With DFT-PBEsol, we obtain for trigonal CsGeBiI$_{6}$ [No. 149] a calculated energy band gap of 2.38 eV. With DFT-HSE06, we obtain for tetragonal ErZrBi [No. 129] (at 1.5 GPa) a calculated energy band gap of 0.00 eV. With r2SCAN+SOC, we obtain for cubic IrCo$_{3}$ [No. 221] (on the lattice of IrPd3) a calculated energy band gap of 0.00 eV. With DFT-HSE06, we obtain for orthorhombic Ti$_{2}$Ag [No. 63] a calculated energy band gap of 0.00 eV.